- monoclinic ZrO2 (P21/c), C on O's site next to C on O's site, charge -1, spin 1/2, on the O site with 4 Zr at a mean 2.21 Å and the O site with 3 Zr at a mean 2.09 Å, about C1 symmetry, nucleus: Zr with 6 O at 2.03 to 2.51 Å and 1 C at 2.26 Å, 2.26 Å from the atom with the most spin: hybrid DFT (HSE06) (remark: hardly checked against measurements for such a metal; this charge is never the stable one; the orbital term is left out, and may be large; the isotropic part lacks core polarization) ⁹¹Zr anisotropic hyperfine coupling constant b (A∥ = a + 2b) 3.49 MHz